{"formula": "Lu2TaN3O", "sg": "Immm", "xc": "DFT-PBEsol", "remark": "without LO-TO splitting", "ω_max(Γ) [cm-1]": 811}
{"formula": "Y₅C", "sg": "R-3m, No. 166", "case": "uniaxial strain ∥ [1-100]: +1.2%", "xc": "DFT-PBEsol", "theoretical bandgap [eV]": 0.0}
{"formula": "SnPtO4", "sg": "Cmmm", "case": "+0.75% biaxial strain in the (100) plane", "xc": "DFT-r2SCAN", "E_strain [meV per atom]": 2.381, "average in-plane stress (σ_xx + σ_yy)/2 (tensile > 0) [GPa]": 4.327}
{"formula": "Ru2NiCu5", "sg": "C2/m", "case": "at 5 GPa", "xc": "DFT-r2SCAN", "distance from Ni to its farthest first-shell neighbor [Å]": 2.960, "change in cell volume [%]": -2.316}
{"formula": "R-Nb2O5", "sg": "C2/m", "case": "-1.2% uniaxial strain along [001]", "xc": "DFT-HSE06", "theoretical bandgap [eV]": 3.7, "measured": "Nb2O5 (phase not stated): band gap = 3.4 eV (n-type)"}
{"formula": "HfPtS₃Te", "sg": "P3m1, No. 156", "xc": "rev-vdW-DF2", "formation energy per atom [eV atom⁻¹]": -1.0}
{"formula": "Sb₃Al₂P₄As", "sg": "R3m, No. 160", "xc": "DFT-PBEsol", "remark": "doubtful: it relaxed to a cell whose proportions differ from the given one's by over 8%", "near-Fermi-level density of states (DOS, window half-width ≈ 0.2 eV) [states/eV per atom]": 0.237}
{"formula": "Ag₂S₃", "sg": "R-3m, No. 166", "xc": "rVV10", "near-Fermi-level density of states (DOS, window half-width ≈ 0.2 eV) [states/eV per atom]": 0.534}